Simulation summary

1. Hf₉Ta₂NbO₃ [#164]: OFR2 (remark: doubtful: it includes the strain energy of another functional's geometry) E_mix (ref. Hf₃NbO and Hf₃TaO, both Pm3̄m) -0.177 meV per atom